{"formula": "Cu diffusion along the coincidence interface of Ru(0001) with two sheets of graphene", "case": "matched at 13:16 surface cells, rotated by 13.9°, graphene strained by -1% and -1%", "xc": "rev-vdW-DF2", "remark": "the same calculation in r2SCAN missed its lab check; an idealized interface", "ΔE_seg (reference: most stable solute site in bulk Ru, negative = segregation favored) [eV]": -1.00}
{"formula": "N diffusion along the coincidence interface of Ru(0001) with O-terminated α-quartz SiO2(0001)", "case": "matched at 13:4 surface cells, rotated by 13.9°, SiO2 strained by -0.9% and -0.9%", "xc": "RPBE", "remark": "the same calculation in r2SCAN missed its lab check; an idealized interface; some host atoms leave their sites in the lowest form", "ΔE_seg (reference: most stable solute site in bulk Ru, negative = segregation favored) [eV]": -1.83}
{"formula": "Mn diffusion along the [1-100] symmetric tilt boundary with a (11-24) boundary plane in hcp Ru", "xc": "RPBE", "remark": "the same calculation in r2SCAN missed its lab check", "ΔE_seg (reference: most stable solute site in bulk Ru, negative = segregation favored) [eV]": -0.20}